DFT results

## monoclinic SrSnSi [C2/m, no. 12]
HSE06 results
computed band gap: 0.0 eV

## triclinic C18H18CoN4O6 [P-1, no. 2]
HSE06 results
computed band gap: 3.2 eV

## monoclinic BaYAgS3 [P2_1/m, no. 11]
HSE06 results
computed band gap: 2.0 eV

## triclinic Cs2U2W2O13 [P-1, no. 2]
HSE06 results
computed band gap: 3.9 eV

## cubic PuHfF6 [Fm-3m, no. 225]
HSE06 results
computed band gap: 0.6 eV

## monoclinic C13H19NO7 [P2_1, no. 4]
HSE06 results
computed band gap: 4.7 eV

## monoclinic AcVOSe2 [C2/m, no. 12]
HSE06 results
computed band gap: 0.7 eV

## monoclinic KCuMnS3 [P2_1/m, no. 11]
HSE06 results
computed band gap: 0.0 eV

## monoclinic Tl2PrNdS4 [P2/m, no. 10]
HSE06 results
remark: 4f levels left out
computed band gap: 2.1 eV

## InPuBr4 [C2/c]
HSE06 results
computed band gap: 2.4 eV

## rhombohedral MgTi3Ni4 [R-3m, no. 166]
r2SCAN results
computed band gap: 0.0 eV

## hexagonal CaHgSn [P6_3mc, no. 186]
HSE06 results
computed band gap: 0.0 eV

## tetragonal Bi2CmO4Br [P4/mmm, no. 123]
r2SCAN results
computed band gap: 0.6 eV

## Mg2CuAgAs2 [Pm]
HSE06 results
computed band gap: 0.0 eV

## orthorhombic Y3TaO7 [Cmcm, no. 63]
HSE06 results
computed band gap: 5.2 eV

## RbKPbBr4 [I4mm]
r2SCAN+rVV10 results
computed band gap: 2.5 eV

## Ni2Te2BrCl [Pmm2]
HSE06 results
computed band gap: 0.0 eV

## triclinic C16H10F4I2N6O2 [P-1, no. 2]
HSE06 results
computed band gap: 3.5 eV

## monoclinic Ba6RhS2I3 [C2/m, no. 12]
HSE06 results
computed band gap: 0.0 eV

## monoclinic In2TiF8 [C2/m, no. 12]
r2SCAN+U+rVV10 results
computed band gap: 2.2 eV

## monoclinic Zn2O(SO4) [C2/m, no. 12]
HSE06 results
computed band gap: 5.4 eV

## orthorhombic U2O2Cl4F [Cmmm, no. 65]
r2SCAN+U results
computed band gap: 0.1 eV

## monoclinic K2TlCu3F12 [C2/m, no. 12]
HSE06 results
computed band gap: 0.0 eV

## monoclinic Ag2U3S8 [C2/m, no. 12]
HSE06 results
computed band gap: 0.3 eV

## orthorhombic ScFeCo2Sb2 [Pmn2_1, no. 31]
HSE06 results
computed band gap: 0.0 eV

## hexagonal Ca5In3 [P-62m, no. 189]
r2SCAN results
computed band gap: 0.0 eV

## orthorhombic Y6CuAg5 [Immm, no. 71]
r2SCAN results
computed band gap: 0.0 eV

## monoclinic Cu3TiCl2F6 [C2/m, no. 12]
r2SCAN+U results
computed band gap: 0.0 eV

## monoclinic SbPO4 [P2_1/m, no. 11]
HSE06 results
computed band gap: 5.5 eV

## orthorhombic La2Co3 [Fdd2, no. 43]
r2SCAN results
computed band gap: 0.0 eV

## hexagonal ScCoSb [P6_3mc, no. 186]
r2SCAN results
computed band gap: 0.0 eV

## triclinic C7H10CoN2O11 [P-1, no. 2]
HSE06 results
computed band gap: 2.5 eV